{"formula": "Al2Co2Ti", "sg": "I4/mmm", "case": "neutral H interstitial, 25 atoms per supercell, pure elements as reference", "xc": "r²SCAN", "formation energy [eV]": -0.1}
{"formula": "MoW2NbSe8", "sg": "Cm", "case": "neutral Se vacancy defect (site 7 of 8), 24 atoms per supercell, pure elements as reference", "xc": "rVV10", "formation energy [eV]": 2.4}
{"formula": "AlGa3In2As6", "sg": "P2", "case": "neutral As vacancy defect (next to 2 Ga and 2 In), 24 atoms per supercell, pure elements as reference", "xc": "GGA-PBEsol", "remark": "doubtful: it relaxed to a cell whose proportions differ from the given one's by over 8%", "formation energy [eV]": 2.5}
{"formula": "Ti4SiC2Sb", "sg": "P-6m2", "case": "neutral Si antisite on the C site, 32 atoms per supercell, pure elements as reference", "xc": "BEEF-vdW", "formation energy [eV]": 3.0}
{"formula": "Al4In3As7", "sg": "Cm", "case": "neutral As vacancy defect (site 5 of 7), 42 atoms per supercell, pure elements as reference", "xc": "HSE", "remark": "doubtful: it includes the strain energy of another functional's geometry", "formation energy [eV]": 2.9}
{"formula": "HfSn2GeO8", "sg": "Immm", "case": "neutral Ge-on-Sn antisite, 24-atom cell, from the pure elements", "xc": "SevenNet-l3i5 (machine-learned potential)", "formation energy [eV]": 0.6}
{"formula": "BaMg2AgGe", "sg": "I4mm", "case": "neutral Ge-on-Ag antisite, 25-atom cell, from the pure elements", "xc": "TPSS", "remark": "doubtful: it includes the strain energy of another functional's geometry", "formation energy [eV]": -0.9}
{"formula": "NbZr2CN2", "sg": "I4/mmm", "case": "neutral Nb vacancy defect, 30 atoms per supercell, pure elements as reference", "xc": "GGA-PBEsol", "formation energy [eV]": 3.9}
{"formula": "Mo3Ni", "sg": "Pm-3n", "case": "neutral Ni vacancy, 32-atom cell, Mo-rich", "xc": "LDA", "remark": "doubtful: it includes the strain energy of another functional's geometry", "formation energy [eV]": 3.3}
{"formula": "Cs3CdH5", "sg": "I4/mcm", "case": "neutral Cd vacancy, 36-atom cell, from the pure elements", "xc": "HSE", "formation energy [eV]": 1.2}
{"formula": "Cd4FeOSe4", "sg": "I-4", "case": "neutral Cd vacancy, 30-atom cell, from the pure elements", "xc": "r²SCAN+rVV10", "remark": "doubtful: it includes the strain energy of another functional's geometry", "formation energy [eV]": 1.8}
{"formula": "YSc2RhAl3Si2", "sg": "Amm2", "case": "neutral Y-on-Al antisite (site 2 of 2), 36-atom cell, from the pure elements", "xc": "PET-MAD-S 1.6 (machine-learned potential)", "formation energy [eV]": 1.8}
{"formula": "Cu2MgSiS2Se2", "sg": "C2", "case": "neutral Mg interstitial, 32 atoms per supercell, pure elements as reference", "xc": "vdW-DF-C09", "remark": "doubtful: it includes the strain energy of another functional's geometry", "formation energy [eV]": 0.7}
{"formula": "ordered In0.75Al0.25N", "sg": "Pmm2", "case": "neutral Li interstitial, 32 atoms per supercell, pure elements as reference", "xc": "HSE", "remark": "doubtful: it includes the strain energy of another functional's geometry", "formation energy [eV]": 0.3}
{"formula": "Mo4S3Se2Te3", "sg": "Pm", "case": "neutral O interstitial, 24-atom cell, from the pure elements", "xc": "rVV10", "formation energy [eV]": 0.5}
{"formula": "Al3MgSr", "sg": "I-4m2", "case": "neutral Mg antisite on the Al site (4-fold site), 45 atoms per supercell, pure elements as reference", "xc": "optB88-vdW", "remark": "doubtful: it includes the strain energy of another functional's geometry", "formation energy [eV]": 0.4}